Calculated properties

Al5AgTe8 [P-42m] was studied in HSE, where its calculated minimum vertical gap between the valence and conduction bands equals 1.69 eV, its calculated E_g (with SOC) equals 1.63 eV and its calculated spin-orbit-corrected direct band-gap energy equals 1.66 eV.

Ti2Fe4O9 [P-1] was studied in r2SCAN+U, where its calculated minimum vertical gap between the valence and conduction bands equals 1.01 eV.